amorphous SiO2 surface with an OH density of 4.1 nm⁻², triisobutylaluminium adsorbed, A = 1.45 nm² per cell by rev-vdW-DF2//r2SCAN+rVV10 (remark: not checked against measurements; one patch of a glass that a learned potential made; the slab has a lower form) → molecular E_ads, negative for exothermic adsorption -1.31 eV
[Ce(SO4)2(OH)(H2O)3]⁻ dissolved in water, distorted dodecahedral, singlet, ligand bound by 4 sulfuryl O; ligand, in any protonation state: sulfate by B3LYP-D4/C-PCM with no outer waters → largest harmonic vibrational wave number ν̃ 3828 cm-1
amorphous indium zinc oxide with an atomic In:Zn ratio of 1:3, O atom (bonded to 1 In and 3 Zn; 2.87 Å from the defect) at an O vacancy (charge +2; the missing O was bonded to 1 In and 3 Zn; nearest metals In at 2.1 Å, Zn at 2.3 Å, Zn at 2.7 Å, Zn at 3.1 Å and Zn at 3.2 Å) by r2SCAN meta-GGA (remark: such values missed their lab check; a learned potential made the glass) → nuclear quadrupole coupling constant C_Q of ¹⁷O 4.49 MHz, quadrupolar asymmetry parameter η_Q 0.61
trimethyl(pyrrolidino)silane adsorbed on bare Cu(111), not dissociated, surface concentration 0.67E14 cm-2 by r2SCAN+rVV10 → slab deformation energy 0.16 eV, energy cost of distorting the adsorbate from its free geometry to its adsorbed geometry 0.24 eV, ΔE_int of the deformed adsorbate and slab -1.46 eV, non-local van der Waals contribution to the adsorption energy -0.71 eV
OH-terminated amorphous InGaZnO4 (6.9 OH nm⁻²), surface In atom (bonded to 4 O, and to I of the adsorbate; 0.7 Å below the adsorbate-free surface's top heavy atom) beside reacted SiH2I2 (split into SiH2 (on O), I (on Zn) and I (on In)), adsorbate coverage of 0.86 per nm² by PBEsol ΔSCF on r2SCAN+rVV10 geometries (remark: its lab check passed, but had no case like this; one small patch, and a learned potential made the glass; the surface is metastable, as it has a lower form; other products may be lower) → In 3d5/2 binding energy shift relative to the substrate peak 0.76 eV
polar orthorhombic (Pca21) HfO2 with Al on 6.25% of the cation sites and compensating vacancies on 1.56% of the O sites, (111) film at +2% biaxial strain, one quasi-random Hf30Al2O63 cell, uniform polarization reversal through the tetragonal structure by r2SCAN+rVV10 (remark: not checked against measurements; the tetragonal structure is distorted) → polarization reversal barrier 45.0 meV per formula unit, ΔE between final and initial polarization states, E_final − E_initial, with dopants kept on their original sites 37.1 meV per formula unit, c-axis spontaneous polarization, half the polarization change on switching 35.3 μC/cm², out-of-plane spontaneous polarization 20.1 μC/cm²
hafnon (hafnium(IV) silicate), H_i–Si_Hf pair, charge -1, C1 symmetry, local vibrational mode: the 3rd highest of 4, mostly of atoms other than the defect's H and Si, in a phonon gap by r2SCAN meta-GGA → normalized kinetic energy distribution (KED) weight in the mode for a neighboring O atom 1.72 Å away from the defect's Si 0.55, fraction of the mode's kinetic energy on a nearby Si atom 0.17, normalized kinetic energy distribution (KED) weight in the mode for a neighboring O atom 1.66 Å away from the defect's Si 0.04, mode kinetic energy fraction on the defect H 0.03, mode kinetic energy fraction on the defect Si 0.03
In2O3 (cubic, Ia-3) with 6.25% Ti occupancy of the In sublattice (1.9×10²¹ cm⁻³), periodic neutral impurity centers of point group 2, first coordination shell of 6 O, pristine r2SCAN lattice vectors, non-SOC calculation by r2SCAN meta-GGA (remark: not checked against measurements; another form is close in energy, and other methods may prefer it; the mass is rough, as the band is strongly mixed) → zone-folding-corrected Fermi velocity ratio v_F(doped)/v_F(undoped band) 0.75
3-atom rhenium nucleus on the clean α-Al2O3(0001) surface, lowest-energy isomer identified, without surface reaction by GGA-PBEsol (remark: the same calculation in r2SCAN+rVV10 missed its lab check) → −E_form per atom of the adsorbed cluster, relative to isolated adatoms (positive = stable) 3.32 eV, dissociation energy for loss of one atom as an isolated adatom 4.53 eV, E_form per atom (vs. bulk metal) 3.98 eV, E_b/n relative to isolated gas-phase atoms (positive = bound) 4.81 eV
aluminium nitride, point defect Si_N, minimum-energy configuration at every charge state by HSE06 hybrid DFT (remark: not checked against measurements) → change in defect formation energy at -1.5% volumetric strain under hydrostatic deformation, charge state 0 360 meV, change in defect formation energy at +1.5% volumetric strain under hydrostatic deformation, charge state 0 -353 meV, ΔE_form (-2% biaxial strain, (001) plane, q = 0) 594 meV, ΔE_form (+2% biaxial strain, (001) plane, q = 0) -815 meV, strain-induced shift in formation energy for the lowest-energy defect orientation, uniaxial stress along [100], -1% strain, q = 0 54 meV, strain-induced shift in formation energy for the lowest-energy defect orientation, uniaxial stress along [100], +1% strain, q = 0 -155 meV
missing O atom near the interface of an Al2O3 film on Ge(001), interface 1: Al2O3/top Ge(001) face, depth into amorphous Al2O3: 3.5 Å, site coordination: 3 Al by HISS (remark: one site in one model; includes a wider rearrangement of the stack; not converged with the cell's size; a lower structure may be missing; the same calculation in HSE06 missed its lab check) → U_eff (q = +1) -1.98 eV
gaseous Ru(OMe)2, name: dimethoxoruthenium by r2SCAN-D4//ωB97X-D3(BJ) → triplet–quintet electronic energy gap, E(triplet) − E(quintet) 0.39 eV